Calculated properties

We ran TM on TaMo2BC (Pmc21) (remark: doubtful: the cell and its end members may not have kept one structure) and found that its energy of mixing ΔE_mix (reference states: TaMo2B2 and TaMo2C2, both in space group P4/mbm) is 51.92 meV per atom. We ran r2SCAN+SOC on the MgY2Ag (110) surface (P4/mmm) (13.0 Å thick film) and found that its density of states N(E) averaged over approximately E_F ± 0.2 eV is 1.047 states/eV per atom. We ran r2SCAN+SOC on neutral antisite Ge on the Rh sublattice (site 1 of 3) in La2Rh4Ge3Si (P-4m2) (40-atom cell, chemical potentials of the pure elements) (remark: doubtful: it includes the strain energy of another functional's geometry) and found that its E_form is 1.7 eV. When Sc5CuZn4 (P4/mmm) is calculated with PET-MAD-S 1.6 (machine-learned potential), the modulus of rigidity (Hill average) is 41.51 GPa, the VRH Young's modulus is 104.6 GPa, the elastic constant C11 is 114.1 GPa, the elastic constant C12 is 51.65 GPa, the elastic constant C13 is 53.41 GPa and the elastic constant C33 is 109.9 GPa. We ran HSE06 on substitutional Hg on the Zn site in Zr2Cu2Zn (P4/mbm) (1 out of 6) and found that its density of states N(E) averaged over approximately E_F ± 0.4 eV is 0.636 states/eV per atom. We ran WC on the ZnAl3 (110) surface (P4/mmm) (6.0 Å thick film) and found that its WF is 4.5 eV. We ran WC on the Pt3In (0001) surface (P63/mmc) (9.2 Å thick film) and found that its WF is 5.3 eV. We ran PBEsol+DMFT on a neutral Cr vacancy in Ta2CrC3 (P-3m1) (48-atom cell) and found that its largest persistent d-electron local moment in the paramagnet is 1.680 μ_B and its maximum short-time (τ = 0) d-shell moment is 2.426 μ_B. When the rutile-type SiO2 (100) surface (8.4 Å thick film) is calculated with HSE06@PBE, the E_vac − E_CBM is 3.3 eV. Measurements on SiO2 (amorphous) find an electron affinity of 0.9 eV (300 K, approximate). We ran PBEsol on a (11-20) thin film of HfAgZn (approximately 9 Å thick, with In on the outermost Ag sites) and found that its WF is 4.4 eV. When In2GaPSb2 (P3m1) is calculated with MACE-MPA-0 (machine-learned potential), the incompressibility is 49 GPa. When the Zr2Zn3 (100) surface (Fdd2) (6.9 Å thick film) is calculated with r2SCAN+SOC (remark: doubtful: it includes the strain energy of another functional's geometry), the specific surface energy is 1.8 J m-2. When the Ca3Cu4Si2 (010) surface (C2/m) (8.0 Å thick film) is calculated with AM05, the WF is 3.2 eV. We ran r2SCAN+D3(BJ) on substitutional As on the Te site (site 1 of 2) in LaYCu2O2Te2 (P4mm) (1 out of 8) and found that its computed largest eigenvalue gap in the neighborhood of the Fermi level is 1.442 eV and its computed ε(lowest unoccupied) − ε(highest occupied) is 0.000 eV. When substitutional B on the C site (site 3 of 4) in Hf2TiC3 (P-3m1) (1 out of 24) is calculated with r2SCAN, the substitution energy E_sub is 1.5 eV. When the V9Cu (010) surface (Cmmm) (7.9 Å thick film) is calculated with r2SCAN, the WF is 4.6 eV. When Te substituting for S in NbWSSe3 (Pmn21) (1 in 4) is calculated with r2SCAN+D3(BJ), the density of states N(E) averaged over approximately E_F ± 0.4 eV is 0.398 states/eV per atom. When GeSi3C3Sn (P3m1) is calculated with SCAN, the density of states N(E) averaged over approximately E_F ± 0.4 eV is 0.114 states/eV per atom. When substitutional O on the N site (site 3 of 6) in Zr4TiCrN6 (P3m1) (1 out of 24) is calculated with PBEsol+DMFT, the largest persistent d-electron local moment in the paramagnet is 1.988 μ_B and the maximum short-time (τ = 0) d-shell moment is 2.491 μ_B. When the Sc4Zr5 (110) surface (I4/mmm) (13.5 Å thick film) is calculated with PET-OMAD-S (machine-learned potential), the specific surface energy is 1.1 J m-2. We ran r2SCAN on the BaPt2InSn (010) surface (P21/m) (4.7 Å thick film) and found that its specific surface energy is 0.7 J m-2. When substitutional Ti on the Sc site in Sc6TeO12 (R-3) (1 out of 12) is calculated with r2SCAN, the total spin magnetic moment of the cell is 1 μ_B and the largest on-site spin moment is 0.156 μ_B. We ran LDA on substitutional Ir on the Co site in Ta2Co (I4/mcm) (1 out of 8) (remark: doubtful: it includes the strain energy of another functional's geometry) and found that its substitution energy E_sub is -0.3 eV. We ran r2SCAN+SOC on Li substituting for Au in Ni2AuSn4 (R-3m) (1 in 4) (remark: doubtful: it includes the strain energy of another functional's geometry) and found that its substitution energy E_sub is 0.1 eV.